RhNiNb in Amm2 was studied in r²SCAN, where its C$_{abs}$/V of a small sphere in water (400–700 nm) equals 8.1 μm²/μm³ and its C$_{abs}$/V of a small sphere in water (700–1350 nm) equals 3.7 μm²/μm³. Within r²SCAN, GaPt$_5$Zr in P4/mmm is found to have a C$_{abs}$/V of a small sphere in water (400–700 nm) of 7.0 μm²/μm³ and a C$_{abs}$/V of a small sphere in water (700–1350 nm) of 2.9 μm²/μm³. Within r²SCAN, Ti3Rh2 in P4/mmm is found to have a C$_{abs}$/V of a small sphere in water (400–700 nm) of 12 μm²/μm³ and a C$_{abs}$/V of a small sphere in water (700–1350 nm) of 5.7 μm²/μm³. Within r²SCAN, Zr$_2$YB$_6$ in P6/mmm is found to have a C$_{abs}$/V of a small sphere in water (400–700 nm) of 13 μm²/μm³ and a C$_{abs}$/V of a small sphere in water (700–1350 nm) of 8.3 μm²/μm³. Within r²SCAN, RuCaGe$_2$ in P2$_1$/m is found to have a C$_{abs}$/V of a small sphere in water (400–700 nm) of 17 μm²/μm³ and a C$_{abs}$/V of a small sphere in water (700–1350 nm) of 7.9 μm²/μm³. Within r²SCAN, Cu$_5$Pd in Amm2 is found to have a C$_{abs}$/V of a small sphere in water (400–700 nm) of 21 μm²/μm³ and a C$_{abs}$/V of a small sphere in water (700–1350 nm) of 4.0 μm²/μm³. Within r²SCAN, AlTaHf$_2$ in P4/mmm is found to have a C$_{abs}$/V of a small sphere in water (400–700 nm) of 13 μm²/μm³ and a C$_{abs}$/V of a small sphere in water (700–1350 nm) of 4.3 μm²/μm³. Ru$_5$Hf$_2$SiB$_2$ in P4/mbm was studied in r²SCAN, where its C$_{abs}$/V of a small sphere in water (400–700 nm) equals 7.8 μm²/μm³ and its C$_{abs}$/V of a small sphere in water (700–1350 nm) equals 5.4 μm²/μm³. Ag2GeSbTe4 in P2/m was studied in r2SCAN+rVV10, where its C$_{abs}$/V of a small sphere in water (400–700 nm) equals 6.5 μm²/μm³ and its C$_{abs}$/V of a small sphere in water (700–1350 nm) equals 3.1 μm²/μm³. MnSr$_2$O$_3$Br in P4/nmm was studied in r2SCAN+U+rVV10, where its C$_{abs}$/V of a small sphere in water (400–700 nm) equals 3.6 μm²/μm³ and its C$_{abs}$/V of a small sphere in water (700–1350 nm) equals 5.0 μm²/μm³. Within r²SCAN, Rh$_2$TaZr in Amm2 is found to have a C$_{abs}$/V of a small sphere in water (400–700 nm) of 11 μm²/μm³ and a C$_{abs}$/V of a small sphere in water (700–1350 nm) of 4.6 μm²/μm³. Within r²SCAN, Sn$_2$Ni$_9$W in P4/mmm is found to have a C$_{abs}$/V of a small sphere in water (400–700 nm) of 13 μm²/μm³ and a C$_{abs}$/V of a small sphere in water (700–1350 nm) of 3.1 μm²/μm³.